* LiF2H (R-3m), +2% biaxial strain in the (0001) plane: revPBE+D3(BJ) strain energy per atom 1.640 meV/atom, ⟨σ_∥⟩ (tension positive) 1.424 GPa
* HfZrN2 (C2/m), +2.4% shear strain between [100] and [010]: PET-OMat-S (machine-learned potential) strain energy per atom 2.602 meV/atom, σ_shear 2.913 GPa
* Fe3Co2Ni (Cmmm), +0.75% biaxial strain in the (010) plane: EAM (force field) (remark: doubtful: it relaxed to a cell whose proportions differ from the given one's by over 8%) strain energy per atom 1.267 meV/atom, ⟨σ_∥⟩ (tension positive) 2.321 GPa
* Co3Ni2Si10 (Immm), +2.4% shear strain between [001] and [100]: PET-OMat-S (machine-learned potential) strain energy per atom 0.881 meV/atom, σ_shear 0.920 GPa
* Ag6InSi (P4/mmm), +0.5% biaxial strain in the (001) plane: PET-OMat-S (machine-learned potential) strain energy per atom 0.184 meV/atom, ⟨σ_∥⟩ (tension positive) 0.269 GPa
* zincblende ZnSe, +2% biaxial strain in the (001) plane, other dimensions held: Stillinger-Weber (force field) strain energy per atom 8.085 meV/atom, ⟨σ_∥⟩ (tension positive) 2.822 GPa
* NbVN2 (P3m1), +1% biaxial strain in the (0001) plane, other dimensions held: PET-OMAD-S (machine-learned potential) strain energy per atom 4.036 meV/atom, ⟨σ_∥⟩ (tension positive) 6.606 GPa
* BaPbTi2O6 (Amm2), -0.8% uniaxial strain along [001]: PBEsol strain energy per atom 0.487 meV/atom, axial stress under uniaxial loading (tensile positive) -1.283 GPa
* HfSe2, 2D sheet, +1% biaxial strain in its plane: MACE-MPA-0 (machine-learned potential) strain energy per atom 1.925 meV/atom, mean in-plane 2D stress (positive = tensile) 0.724 N/m
* Ge5Si11 (Pm), -0.5% biaxial strain in the (001) plane: MACE-MPA-0 (machine-learned potential) strain energy per atom 0.629 meV/atom, ⟨σ_∥⟩ (tension positive) -0.950 GPa
* B2NP (R3m), -1.5% biaxial strain in the (0001) plane: GFN1-xTB (tight binding) strain energy per atom 6.190 meV/atom, ⟨σ_∥⟩ (tension positive) -7.629 GPa
* MoN (P63/mmc), +2% biaxial strain in the (0001) plane, other dimensions held: PET-OMAD-S (machine-learned potential) strain energy per atom 17.39 meV/atom, ⟨σ_∥⟩ (tension positive) 13.61 GPa
* TaNb2C3 (R32), +1.5% uniaxial strain along [0001]: PET-MAD-S 1.6 (machine-learned potential) strain energy per atom 4.185 meV/atom, axial stress under uniaxial loading (tensile positive) 7.567 GPa
* PtNiGe2 (P21/m), +1.5% biaxial strain in the (001) plane: MACE-MPA-0 (machine-learned potential) strain energy per atom 3.570 meV/atom, ⟨σ_∥⟩ (tension positive) 2.479 GPa
* rocksalt TiN, -0.75% uniaxial strain along [111]: GFN1-xTB (tight binding) strain energy per atom 0.295 meV/atom, axial stress under uniaxial loading (tensile positive) -2.006 GPa
* SbSBr (Pnma), +2.25% biaxial strain in the (001) plane: PET-OMAD-S+D3(BJ) (machine-learned potential) strain energy per atom 3.901 meV/atom, ⟨σ_∥⟩ (tension positive) 1.105 GPa